Compound  Symmetry  Theory  Density [g/cm³]
LiCaP  P-62m  LAK  2.22